{"compound": "ScZrSi(100) slab", "space_group": "P4/nmm, No. 129", "system": "8.0 Å thick", "method": "WC", "work function [eV]": 2.7}